DFT results

Formula & Space group & Case & experiment & Method & Result \\
\hline
GaAlSb2 & P-4m2 & - & - & DFT-PBEsol & volume 28.9 Å³ per atom \\
rutile germanium(IV) oxide & - & under biaxial strain of -0.75% in the (001) plane & unstrained GeO2 (rutile, P42/mnm): band gap = 4.68 eV & HSE06@PBE & calculated band gap 3.49 eV \\
Al2CuTi & P-6m2 & - & - & PET-MAD-S 1.6 (machine-learned potential) & elastic constant C44 82.74 GPa; Poisson's ratio (Hill average) 0.260; longitudinal speed of sound in a polycrystal 6.154 km/s; transverse speed of sound in a polycrystal 3.507 km/s; elastic Debye temperature 473.6 K \\
zinc-blende InP & F-43m & - & a = 5.9 Å (zincblende, 298 K), density = 4.79 g/cm³ (theoretical density) & DFT-PBEsol & lattice constant a 5.879 Å; density 4.765 g/cm³; mean distance to the nearest neighbour 2.546 Å; mean distance from In to its 4 nearest neighbours 2.546 Å \\
AlGaN2 & R3m & biaxially strained by +1.6% in the (0001) plane, cell otherwise fixed & - & DFT-PBEsol & electron effective mass 0.21 electron masses \\
CuAu-ordered AsGa2P & P-4m2 & - & - & PET-OMAD-S (machine-learned potential) & shear modulus (Hill average) 40.54 GPa; Young's modulus (Hill average) 102.3 GPa; elastic constant C11 134.0 GPa; elastic constant C12 27.92 GPa; elastic constant C13 53.08 GPa; elastic constant C33 106.5 GPa \\
Cd2SSe & P-4m2 & uniaxially strained by -1% along [001] & - & WC & hole mass (harmonic mean over directions) 0.190 m_e \\
CaP2Pd2 & I4/mmm & - & a = 4.145 Å (ThCr2Si2 type, X-ray powder diffraction) & DFT-PBEsol & lattice constant a 4.114 Å; lattice constant c 9.613 Å; density 6.426 g/cm³; mean distance to the nearest neighbour 2.468 Å \\